{"compound": "triclinic SrAs2S4", "space_group": "No. 1", "method": "r2SCAN+rVV10", "G-modulus [GPa]": 10, "E-modulus [GPa]": 26}
{"compound": "La2Rh3Ga9", "space_group": "C2/c", "method": "r2SCAN meta-GGA", "G-modulus [GPa]": 63, "E-modulus [GPa]": 160}